First-principles data

SrGa2N2 [P63/mmc] / HSE06 hybrid DFT / calculated smallest valence-to-conduction band separation at the same k-point 1.83 eV
Tl2MnSnTe4 [I-42m] / HSE06 hybrid DFT / calculated smallest valence-to-conduction band separation at the same k-point 0.95 eV
Sr2CdBi2 [Cmc21] / HSE06 hybrid DFT / calculated smallest valence-to-conduction band separation at the same k-point 0.46 eV
ZrSiC2 [P3m1] / r2SCAN meta-GGA / calculated smallest valence-to-conduction band separation at the same k-point 0.76 eV
KNaF2 [P4/nmm] / r2SCAN0 / calculated smallest valence-to-conduction band separation at the same k-point 8.88 eV / density 2.50 g cm⁻³ / energy relative to the most stable decomposition products 91 meV atom⁻¹
HgSi2O4Cl2 [P21/m] / HSE06 hybrid DFT / calculated smallest valence-to-conduction band separation at the same k-point 4.61 eV
Tl2HfO2F2 [P-3m1] / HSE06 hybrid DFT / calculated smallest valence-to-conduction band separation at the same k-point 2.63 eV / density 8.77 g cm⁻³ / energy relative to the most stable decomposition products 270 meV atom⁻¹
Tl2PbSnF6 [P1] / HSE06 hybrid DFT / calculated smallest valence-to-conduction band separation at the same k-point 3.81 eV